DFT results

| Compound | Symmetry | System | Method | Remark | Result |
|---|---|---|---|---|---|
| alpha-quartz SiO$_2$ | - | selenium incorporated on the oxygen sublattice, charge -1, spin 1/2, about C1 symmetry, nucleus: Si with 3 O at 1.67 to 1.69 Å and 1 Se at 2.43 Å, with the most spin | DD-PBE0 on HSE06 geometries | this charge is never the stable one; the isotropic part lacks core polarization | isotropic HFCC of ²⁹Si -1091 MHz; ²⁹Si dipolar hyperfine coupling T (A∥ = a$_{iso}$ + 2T) -40.7 MHz |
| gas-phase dissociation GaMe(SMe) → GaMe + SMe | - | - | ωB97M-V//ωB97X-D3(BJ) | not checked against measurements | dissociation energy at 0 K 1.74 eV |
| amorphous In-Ga-Zn oxide (In:Ga:Zn = 3:2:1) | - | O atom (bonded to 3 In at 2.09 to 2.17 Å), defect-free, quenched sample 1 | LAK on r²SCAN geometries | such values missed their lab check; a learned potential made the glass | ¹⁷O quadrupolar coupling constant C_Q 3.20 MHz |
| bare W(110) | - | reaction Mo(CO)6 → Mo(CO)5* + CO* at a full inhibitor layer of butanal (bound by butanal → C4H7O* + ½ H2; 4.0 per nm²), 1.48 nm² cell, gas at 10 Pa | transition-state theory on rev-vdW-DF2//r²SCAN+rVV10 | not checked against measurements; from a constrained structure, not a true saddle; the inhibitors move aside, over an unknown barrier; with estimated vibrations | k$_B$ T² d ln k/dT for the reaction from the adsorbed state at 250 °C 1.29 eV; decadic logarithm of the rate coefficient in s⁻¹ for reaction out of the adsorbed state at 250 °C -2.4; lg(k$_{rev}$/s⁻¹), T = 250 °C -0.5; log10 of the forward rate per site in s⁻¹ at 250 °C, ignoring the reverse reaction -13.2 |
| single K atom on S-deficient freestanding monolayer 1T-ZrS$_2$, one S atom removed from the top surface | - | binding site reached from above the sheet | r²SCAN+rVV10 | this method missed its lab check | height above the mid-plane of the sheet 3.31 Å |
| unsupported (011) nanosheet comprising 8 cationic layers of orthorhombic Pca21-Hf$_{0.5}$Zr$_{0.5}$O$_2$ | - | c-axis bulk polarization, alternating hafnium and zirconium planes, uncovered surfaces, face polarity assigned as cut | r²SCAN+rVV10 | not checked against measurements; the film left that phase as it relaxed, and what it became depends on the search | average bond length in cation layer 7 from the positive polar surface 2.136 Å; average bond length in cation layer 8 from the positive polar surface 2.110 Å |
| gaseous RuO3⁺ | - | doublet, cation of: ruthenium trioxide | ωB97X-D3(BJ) | - | center–ligand internuclear distance R(Ru–O) 1.635 Å; angle subtended at Ru by two O atoms 114 ° |
| ScAl7N8 | Cm | interstitial Cl, an ordered alloy | G₀W₀@r²SCAN + r²SCAN relaxation energies | a lower state may be missing; not converged with the cell's size; the host's gap may be too narrow; not checked against measurements | (0/−1) CTL above the VBM 3.17 eV |
| ZnInGaO$_4$ | R3m | titanium incorporated on the zinc sublattice, ordered structure, charge state +2, phonon-carrier scattering neglected, defect concentration 1×10²⁰ cm⁻³, directionally averaged | PBEsol (partly with r²SCAN force constants) + T-matrix and Boltzmann transport | the same calculation in r2SCAN missed its lab check on dopants that give free carriers; the real, disordered material conducts heat much less well | lattice thermal conductivity at 300 K with defect scattering from the mass difference only 22.9 W/m-K |
| SiO$_2$ on Si$_{0.75}$Ge$_{0.25}$(110) coherently strained to Si | - | Si dangling bond (backed by three Si, a centre of the Pb family) near the interface, 0.9 Å into the Si0.75Ge0.25 from interface 1, total charge 0, reaction: Si• + HF → Si-F + H | r²SCAN+rVV10 + transition-state theory with a kT/h prefactor | one path at one site in one model; the released atom ends up bonded, not free; not checked against measurements | log10 of the zero-point-energy-corrected forward reaction frequency in Hz (s⁻¹) at 125 °C 2.9; log10 of the zero-point-energy-corrected forward reaction frequency in Hz (s⁻¹) at 400 °C 7.2; log10 of the ZPE-corrected reverse rate constant in s⁻¹ at 125 °C -0.7; log10 of the ZPE-corrected reverse rate constant in s⁻¹ at 400 °C 5.1 |
| gaseous SiHFI2 | - | name: fluorodiiodosilane | B2GP-PLYP-D3(BJ)//ωB97X-D3(BJ) | not checked against measurements | adiabatic electron affinity 1.10 eV; vertical photodetachment energy of the anion 2.51 eV |
| tetragonal (P42/nmc) ZrO2 with Y on 6.25% of the cation sites, Ge on 3.12% of the cation sites and compensating vacancies on 1.56% of the O sites | - | stress-free, one quasi-random Zr29Y2GeO63 cell | r²SCAN+rVV10 | - | volumetric mass density 6.028 g cm⁻³; effective polar optical phonon frequency 249 cm-1 |
| gas-phase reaction Si(CH3)3(OC(CH3)(CHC(CH3)(O))) → Si(CH3)3(OC(CH3)(CHCO)) + CH3 | - | - | RPBE//PBE0-D3(BJ) | - | heat of reaction, ΔH, at 298 K 307.1 kJ/mol |
| bare (111) face of copper | - | reaction Ru(EtCp)2 → C14H17Ru* + H* (by C-H scission; Ru(EtCp)2 = bis(ethylcyclopentadienyl)ruthenium) at a full inhibitor layer of diethyl sulfide (bound by Et2S → C4H9S* + ½ H2; 2.7 per nm²), 1.48 nm² supercell, gas pressure 10 Pa | transition-state theory on optB88-vdW//r²SCAN+rVV10 | not checked against measurements; an unconfirmed saddle; assumes that the H is carried off; the inhibitors move aside, over an unknown barrier; with estimated vibrations | log10 of the site-normalized net reaction rate in s⁻¹ at 150 °C, with competing channels neglected -11.1; log10 of the site-normalized net reaction rate in s⁻¹ at 250 °C, with competing channels neglected -9.1; log10 of the site-normalized net reaction rate in s⁻¹ at 350 °C, with competing channels neglected -7.7 |
| wurtzite GaN with Hf replacing Ga at the 180° domain wall on (10-10) | - | IDB* zigzag inversion boundary, net charge +1 on the defect, defect density on the wall 1 per 99 Å², wall moving as a whole flat front | PBEsol on r²SCAN+rVV10 geometries | not checked against measurements; uncorrected for its images' field, which can attract the wall | E$_b$ (wall step through the defect, easier direction) 2.876 eV; barrier to the wall stepping through the defect in the less favourable direction 2.905 eV; overall DW propagation barrier across the defect site (easier direction) 3.387 eV; largest overall uphill energy for the domain wall to get past the defect, harder of the two directions 3.424 eV |
| gaseous BH(NEt2) | - | name: (diethylamido)hydridoboron | binary-encounter-Bethe (BEB) theory on Hartree-Fock orbitals with an ωB97M-V threshold | not checked against measurements | rate coefficient for ionization by electron impact (Maxwell–Boltzmann distribution, k_BT_e = 2 eV) 5.9e-16 m³/s; rate coefficient for ionization by electron impact (Maxwell–Boltzmann distribution, k_BT_e = 3 eV) 3.5e-15 m³/s; rate coefficient for ionization by electron impact (Maxwell–Boltzmann distribution, k_BT_e = 5 eV) 2e-14 m³/s; rate coefficient for ionization by electron impact (Maxwell–Boltzmann distribution, k_BT_e = 10 eV) 1e-13 m³/s |